| compound | space group | case | theory | remark | result |
|---|---|---|---|---|---|
| PbMg3Se4 | #121 | - | LDA | - | directional harmonic mean hole mass ⟨1/m_h*⟩⁻¹ 0.936 m_e |
| NSe2O | #2 | at a pressure of 2 GPa | HSE06+D3(BJ) | - | calculated band gap E_g 1.35 eV |
| Hf2VMo2 | R-3m | +3.6% uniaxial strain along [11-20], other dimensions held | PET-OMAD-S (machine-learned potential) | - | E_strained − E_unstrained 12.22 meV per atom; stress along the uniaxial loading direction (positive for tension) 6.383 GPa |
| Sn2GeSi5 | #35 | - | GFN1-xTB (tight binding) | without LO-TO splitting | highest phonon wavenumber at q = 0 (without LO–TO splitting) 467 1/cm |
| Ga2AlInTeSe3 | #8 | biaxially strained by +0.8% in the (100) plane | r²SCAN+D3(BJ) | - | volume per atom 27.8 Å^3/atom |
| Pd5Ta | #65 | biaxially strained by +2.4% in the (010) plane | r²SCAN | - | longest Ta bond length in the first coordination shell 2.865 angstrom; out-of-plane strain ε_⊥ for the (010) orientation -2.846 % |
| TaMgSb | #129 | fixed MgHfSb cell | rev-vdW-DF2 | - | density of states N(E) averaged over approximately E_F ± 0.2 eV 0.816 states/eV per atom |
| InAuHf | #216 | biaxially strained by -1% in the (001) plane | MS0 | - | E_strained − E_unstrained 2.760 meV per atom; direction-averaged in-plane stress σ_ip (positive for tension) -1.986 GPa |